Computed values

When SnSi2O6 (space group C2) (at 4 GPa) is calculated with DFT (LDA), the electron band mass is 0.50 m_0.